DFT results

Task: estimate the DFT-r2SCAN result for Ni2Sc2O7 [Fd-3m, #227].
Answer: formation energy from the elements -2.27 eV/atom

Task: estimate the DFT-r2SCAN result for Hf2Ti2MoSn3 [C2/m, #12].
Answer: formation energy from the elements -0.36 eV/atom

Q: What does DFT-r2SCAN give for ThFe2Si2 [I4/mmm, #139]?
A: The formation energy from the elements is -0.54 eV/atom.

Q: What does DFT-r2SCAN give for KYSiS4 [P2_1, #4]?
A: The formation energy from the elements is -1.65 eV/atom.

Q: What does DFT-r2SCAN give for hexagonal Y2O2S?
A: The formation energy from the elements is -3.52 eV/atom.

Q: What does r2SCAN+rVV10 give for ScCF [C2/m, #12]?
A: The formation energy from the elements is -2.08 eV/atom.

Task: estimate the DFT-r2SCAN result for AcPd2P2 [I4/mmm, #139].
Answer: formation energy from the elements -1.03 eV/atom

Q: What does DFT-r2SCAN give for NpPd2Si2 [I4/mmm, #139]?
A: The formation energy from the elements is -0.84 eV/atom.

Task: estimate the r2SCAN+rVV10 result for Th2COSe [P63mc].
Answer: formation energy from the elements -2.18 eV/atom

Q: What does DFT-PBE give for Ni3TiS5 [P-3m1, #164]?
A: The formation energy from the elements is -0.65 eV/atom.

Task: estimate the DFT-r2SCAN result for ZnO.
Answer: formation energy from the elements -1.64 eV/atom
Experiment gives ZnO (P63mc) a formation enthalpy of -350 kJ/mol (wurtzite, 300 K).

Q: What does DFT-r2SCAN give for K2CuF4 [Cmce, #64]?
A: The formation energy from the elements is -2.56 eV/atom.

Task: estimate the DFT-r2SCAN result for Ta9O21(AsO4) [I-4, #82].
Answer: formation energy from the elements -2.93 eV/atom

Task: estimate the r2SCAN+rVV10 result for wülfingite (Zn(OH)2).
Answer: formation energy from the elements -1.30 eV/atom
Experiment gives it a formation enthalpy of -153.5 kcal/mol (I, 298 K, stable form).

Task: estimate the HSE06+D3 result for CdAl2PoTe3 [P1].
Answer: formation energy from the elements -0.45 eV/atom

Task: estimate the DFT-r2SCAN result for hexagonal WC.
Answer: formation energy from the elements -0.18 eV/atom
Experimentally, it has a formation enthalpy of -9.1 kcal/mol (hexagonal).

Q: What does DFT-r2SCAN give for BaZnSi [P6_3/mmc, #194]?
A: The formation energy from the elements is -0.47 eV/atom.

Task: estimate the r2SCAN+rVV10 result for Na3TaI2F6 [P-1, #2].
Answer: formation energy from the elements -2.79 eV/atom

Q: What does DFT-r2SCAN give for ErCo2Si2 [I4/mmm, #139]?
A: The formation energy from the elements is -0.77 eV/atom.

Q: What does DFT-r2SCAN give for LaTaC2 [C2/m]?
A: The formation energy from the elements is -0.42 eV/atom.

Q: What does DFT-PBE give for AcRh [Cmcm, #63]?
A: The formation energy from the elements is -0.65 eV/atom.

Task: estimate the DFT-r2SCAN result for Cu3Zn2S4 [Pm] (no spin).
Answer: formation energy from the elements -0.56 eV/atom

Q: What does DFT-r2SCAN give for ThPt3B [P4mm]?
A: The formation energy from the elements is -1.00 eV/atom.

Task: estimate the DFT-r2SCAN result for Rb2MgO2 [Ibam, #72].
Answer: formation energy from the elements -1.83 eV/atom

Task: estimate the vdW-DF3-opt2 result for elpasolite Cs2AgBiCl6.
Answer: formation energy from the elements -1.53 eV/atom

Task: estimate the DFT-r2SCAN result for LaB4 [P4/mbm, #127].
Answer: formation energy from the elements -0.62 eV/atom

Task: estimate the r2SCAN+rVV10 result for CsCaAs [P6_3/mmc, #194].
Answer: formation energy from the elements -0.83 eV/atom

Task: estimate the r2SCAN+rVV10 result for Hf4Rh4Hg3 [I4mm, #107].
Answer: formation energy from the elements -0.59 eV/atom

Q: What does DFT-r2SCAN give for Ti3B6H [P31m, #157]?
A: The formation energy from the elements is -0.84 eV/atom.

Task: estimate the DFT-r2SCAN result for Ba4Cu2O7 [C2/m, #12].
Answer: formation energy from the elements -2.05 eV/atom

Task: estimate the DFT-r2SCAN result for Y2PtO2 [P-3m1, #164].
Answer: formation energy from the elements -2.82 eV/atom

Q: What does DFT-r2SCAN give for LaIrSi2 [Cmcm, #63]?
A: The formation energy from the elements is -1.01 eV/atom.